| crystal | symmetry | case | functional | remark | calculated band gap [eV] |
|---|---|---|---|---|---|
| ordered PtS0.25SeTe0.75 | Pm, monoclinic | 2D sheet, 2 layers thick | HSE06+D3(BJ) | - | 0.0 |
| PdMn2Sc3Ge3(010) | Amm2, orthorhombic | 5.6 Å slab | HSE06 hybrid DFT | not the ground state | 0.0 |
| ordered AlP0.4Sb0.6(100) | Imm2, orthorhombic | 8.3 Å slab | GGA-PBEsol | - | 0.9 |
| GaRh2YSi(100) | P4/nmm, tetragonal | 4.1 Å slab | HISS | - | 0.0 |
| Zn6HfSc2(10-10) | P6/mmm, hexagonal | 6.4 Å slab | HISS | - | 0.0 |
| CrRh2Te4 | C2/m | (110) surface, 11.3 Å film | HISS | - | 0.0 |
| AgYSe2(100) | P-421m, tetragonal | 16.6 Å slab | r2SCAN meta-GGA | - | 1.6 |
| LiRbSe(100) | P4/nmm, tetragonal | 20.5 Å slab | HSE06 hybrid DFT | - | 3.0 |